At the r²SCAN, against HSE06's band edges level, Al-site Ni in YAl₇N₈ (space group Cm) shows a defect donor level below the conduction band edge of 3.73 eV, an acceptor ionisation energy (EA − EV) of 2.09 eV, a depth of the deepest CTL from the closest band edge of 2.09 eV, a photon energy ħω_max at the maximum of the defect emission band of 1.84 eV and a classical capture barrier of 1.44 eV.

According to r²SCAN, against HSE06's band edges, interstitial Zn in BaSi4O9 (space group P321) has a defect donor level below the conduction band edge of 2.20 eV and a depth of the deepest CTL from the closest band edge of 2.20 eV.

According to r²SCAN, against HSE06's band edges, a Cl interstitial defect in Zn₂SiO₄-IV has a defect donor level below the conduction band edge of 2.19 eV, an acceptor ionisation energy (EA − EV) of 2.46 eV and a depth of the deepest CTL from the closest band edge of 2.19 eV.

At the r²SCAN, against HSE06's band edges level, Si-site Mn in pyrochlore Sc₂Si₂O₇ shows a defect donor level below the conduction band edge of 4.93 eV, an acceptor ionisation energy (EA − EV) of 3.98 eV, a depth of the deepest CTL from the closest band edge of 1.69 eV, a photon energy ħω_max at the maximum of the defect emission band of 3.17 eV and a classical capture barrier of 3.11 eV.

At the r²SCAN, against HSE06's band edges level, a S interstitial defect in rankinite (Ca₃Si₂O₇) shows a defect donor level below the conduction band edge of 4.25 eV, an acceptor ionisation energy (EA − EV) of 3.31 eV and a depth of the deepest CTL from the closest band edge of 2.86 eV.

According to r²SCAN, against HSE06's band edges, a F interstitial defect in anatase TiO₂ has a defect donor level below the conduction band edge of 1.45 eV, an acceptor ionisation energy (EA − EV) of 2.18 eV and a depth of the deepest CTL from the closest band edge of 1.45 eV.

At the a hydrogen-like model (on r²SCAN's band mass) level, interstitial Cl in YSc2N3 (space group P-3m1) (remark: a hydrogen-like estimate) shows a defect donor level below the conduction band edge of 0.00 eV and a depth of the deepest CTL from the closest band edge of 0.00 eV.

At the r²SCAN, against HSE06's band edges level, Ir on Sn's site in Ti2Sn3O10 (space group Cmm2) shows a defect donor level below the conduction band edge of 1.83 eV, an acceptor ionisation energy (EA − EV) of 2.30 eV and a depth of the deepest CTL from the closest band edge of 1.76 eV.

At the a hydrogen-like model (on r²SCAN+rVV10's band mass) level, a Na interstitial defect in galena (PbS) (space group Fm3̄m) (remark: a hydrogen-like estimate) shows a defect donor level below the conduction band edge of 0.00 eV and a depth of the deepest CTL from the closest band edge of 0.00 eV.

At the r²SCAN+rVV10, against HSE06's band edges level, a Cl interstitial defect in dry ice (CO₂) shows a defect donor level below the conduction band edge of 7.58 eV, an acceptor ionisation energy (EA − EV) of 4.41 eV and a depth of the deepest CTL from the closest band edge of 4.33 eV.

At the r²SCAN, against HSE06's band edges level, a Na interstitial defect in Ca₄Ta₆O₁₉ (space group I23) shows a defect donor level below the conduction band edge of 0.13 eV and a depth of the deepest CTL from the closest band edge of 0.13 eV.

At the a hydrogen-like model (on r²SCAN+rVV10's band mass) level, an Al interstitial defect in As₂Se₂S (space group C2/m) (remark: a hydrogen-like estimate) shows a defect donor level below the conduction band edge of 0.00 eV.

According to r²SCAN+rVV10, against HSE06's band edges, Pt-site Ru in PbPtBr₆ (space group C2/c) has a defect donor level below the conduction band edge of 1.40 eV and a depth of the deepest CTL from the closest band edge of 1.13 eV.

At the a hydrogen-like model (on r²SCAN+rVV10's band mass) level, a Na interstitial defect in InSiAs (space group Imm2) (remark: a hydrogen-like estimate) shows a defect donor level below the conduction band edge of 0.02 eV and a depth of the deepest CTL from the closest band edge of 0.02 eV.

At the r²SCAN, against HSE06's band edges level, Mo-site P in orthorhombic Y₂Mo₃O₁₂ (space group Pbcn) shows a defect donor level below the conduction band edge of 4.75 eV.

According to r²SCAN, against HSE06's band edges, a Cl interstitial defect in ν-DyBO₃ (remark: 4f levels left out) has a defect donor level below the conduction band edge of 5.13 eV, an acceptor ionisation energy (EA − EV) of 2.14 eV and a depth of the deepest CTL from the closest band edge of 2.14 eV.

At the a hydrogen-like model (on r²SCAN's band mass) level, a native Al interstitial in GaAl₃O₆ (space group P1̄) (remark: a hydrogen-like estimate) shows a defect donor level below the conduction band edge of 0.07 eV.

According to r²SCAN, against HSE06's band edges, In-site Cr in InS (space group Pnnm) has a defect donor level below the conduction band edge of 1.78 eV, an acceptor ionisation energy (EA − EV) of 1.31 eV and a depth of the deepest CTL from the closest band edge of 0.89 eV.

At the a hydrogen-like model (on r²SCAN's band mass) level, interstitial Li in Bi2O2S (space group Pnnm) (remark: a hydrogen-like estimate) shows a defect donor level below the conduction band edge of 0.00 eV and a depth of the deepest CTL from the closest band edge of 0.00 eV.

According to r²SCAN, against HSE06's band edges, interstitial Se in coesite (SiO2) (space group C2/c) has a defect donor level below the conduction band edge of 5.01 eV, an acceptor ionisation energy (EA − EV) of 5.02 eV and a depth of the deepest CTL from the closest band edge of 2.69 eV.

At the r²SCAN, against HSE06's band edges level, Ti-site Bi in perovskite CaTiO₃ (space group Pnma) shows a defect donor level below the conduction band edge of 1.12 eV, an acceptor ionisation energy (EA − EV) of 2.80 eV and a depth of the deepest CTL from the closest band edge of 1.12 eV.

According to r²SCAN, against HSE06's band edges, a S interstitial defect in La₄Ti₃O₁₂ (space group R3̄) has a defect donor level below the conduction band edge of 1.78 eV, an acceptor ionisation energy (EA − EV) of 3.29 eV and a depth of the deepest CTL from the closest band edge of 2.23 eV.

According to r²SCAN, against HSE06's band edges, V on Ga's site in wurtzite GaN (space group P63mc) has a defect donor level below the conduction band edge of 1.21 eV and a depth of the deepest CTL from the closest band edge of 1.37 eV.

According to r²SCAN, against HSE06's band edges, Si-site Sb in MgBeSi₂P₄ (space group I4̄) has a defect donor level below the conduction band edge of 0.31 eV, a depth of the deepest CTL from the closest band edge of 0.31 eV, a photon energy ħω_max at the maximum of the defect emission band of 1.41 eV and a classical capture barrier of 1.98 eV.